DFT (PBEsol) gives a (11-20)-oriented surface of trigonal SrZn2F6 [P-31m] (10.6 Å film) an ionization energy of 7.7 eV.

N12 gives a (100)-oriented surface of orthorhombic H2MnOCl2 [Pnma] (8.9 Å film) an ionization energy of 5.5 eV.

TASK predicts that a (11-20)-oriented surface of rhombohedral Cd4SnS4Se [R3m] (7.8 Å film) has an ionization energy of 4.9 eV.

r2SCAN+rVV10 predicts that a (010)-oriented surface of monoclinic Ba6PtS5 [C2/m] (20.1 Å film) has an ionization energy of 4.1 eV.

TASK gives a sheet of H3OBr [R3m] (2 layers) (remark: doubtful) an ionization energy of 8.1 eV.

HSE06 hybrid DFT predicts that a (100)-oriented surface of orthorhombic CuBiSF2 [Cmcm] (3.8 Å film) has an ionization energy of 6.6 eV.

DFT (PBEsol) gives a (100)-oriented surface of orthorhombic Ag2S3 [Fdd2] (6.0 Å film) an ionization energy of 5.6 eV.

HSE06 hybrid DFT gives a (100)-oriented surface of monoclinic RbMgMnCl6 [C2] (9.8 Å film) an ionization energy of 7.9 eV.